First-principles data

Q: What does r²SCAN give for Nb3Co4Ag in P3m1, #156?
A: The net magnetization is 0.79 μB per atom.

Q: What does WC give for RhCo in R-3m, #166?
A: The net magnetization is 1.01 μB per atom.

Task: estimate the LDA result for V3Se2Te4 in P3m1, #156 (remark: doubtful: the smearing may have much effect on the result).
Answer: net magnetization 0.16 μB per atom

Task: estimate the TASK result for ordered ReSe1.5Te0.5 in P-6m2, #187.
Answer: net magnetization 0.31 μB per atom

Task: estimate the rSCAN result for CoCu in P-3m1, #164 (pressurized to 15 GPa).
Answer: net magnetization 0.88 μB per atom

Task: estimate the r²SCAN result for Mn7InN2 in P4/mmm.
Answer: net magnetization 2.01 μB per atom

Q: What does LDA give for L12 TiCo3 (biaxially strained by -1.5% in the (110) plane)?
A: The net magnetization is 0.00 μB per atom.

Q: What does LDA give for FeSi5 in I4/mcm, #140 (lattice fixed to that of FeGa5)?
A: The net magnetization is 0.29 μB per atom.